Te(O0.875S0.125)2 (No. 92), randomly mixed alloy by r2SCAN → ΔE_mix 52.7 meV atom⁻¹, mixing enthalpy interaction parameter 0.723 eV per shared site, crystallographic density D_x 5.30 g/cm^3, excess volume relative to Vegard's law 4.3 %
Co0.746Pt0.254 (No. 225), randomly mixed alloy by r2SCAN → ΔE_mix -29.0 meV atom⁻¹, mixing enthalpy interaction parameter -0.153 eV per shared site, total spin moment per atom 1.51 μB/atom, crystallographic density D_x 12.8 g/cm^3, excess volume relative to Vegard's law 2.2 %
Ti0.75Hf0.25Si2 (No. 63), randomly mixed alloy by r2SCAN → ΔE_mix 14.1 meV atom⁻¹, mixing enthalpy interaction parameter 0.226 eV per shared site, crystallographic density D_x 5.14 g/cm^3, excess volume relative to Vegard's law 0.5 %
Co2MnGa0.25Sb0.75 (Fm-3m), random alloy by r2SCAN → ΔE_mix -9.9 meV atom⁻¹, mixing enthalpy interaction parameter -0.211 eV per shared site, total spin moment per atom 1.38 μB/atom, crystallographic density D_x 9.12 g/cm^3, excess volume relative to Vegard's law -0.1 %